* gas-phase dissociative ionization e⁻ + GaH3(PMe3) → GaH3 + PMe3⁺ + 2 e⁻: CCSD(T)//ωB97X-D3(BJ) (remark: not checked against measurements) thermochemical threshold Eth(0 K) 8.85 eV
* Sc-doped wurtzite AlN with Sc on 33.3% of cation sites, (0001) film, -3% biaxial strain, Al₃₂Sc₁₆N₄₈ SQS cell, homogeneous polarization switching via the h-BN-like structure: DFT-PBEsol (remark: the same calculation in r2SCAN+rVV10 missed its lab check; real films switch at far lower fields) intrinsic switching field from the maximum slope of the energy path, forward 33.1 MV/cm, intrinsic coercive field from max. dE/dP along the path, backward switching 33.2 MV/cm
* hydrogenated amorphous silicon carbonitride (a-SiCN:H, 39 at.% H, Si₃₆N₂₂C₂₈H₅₄ cell), one HF molecule, bottleneck site of one cell, centred 2 Å from the nearest atom of the original gas-free glass, encircled by 13 Si, 10 C and 3 N ring atoms, nearest contact hydrogen to hydrogen at 1.58 Å: rev-vdW-DF2 on r²SCAN+rVV10 geometries (remark: not checked against measurements; the glass is a bond-switching model; for the intact gas, which may also react with the glass) bottleneck energy of the easiest permeation path through the glass, relative to the permeant in vacuum 0.12 eV, overall diffusion barrier along the optimal minimum-energy path (MEP) through the glass, referenced to the lowest-energy site 0.86 eV
* the gas-phase reaction RuO4 + SiH(OSiH3)3 → RuH(O)3(OSi(OSiH3)3), second reactant: a molecular model of a hydride; surface modeled: silica: transition-state theory with Eckart tunneling on PBE0-D3(BJ)//ωB97X-D3(BJ) (remark: not checked against measurements) log10 k_HPL at 100 °C (k in cm³/molecule/s) -32.0, log10 k_HPL at 200 °C (k in cm³/molecule/s) -28.4, log10 k_HPL at 300 °C (k in cm³/molecule/s) -26.0, log10 k_HPL at 400 °C (k in cm³/molecule/s) -24.3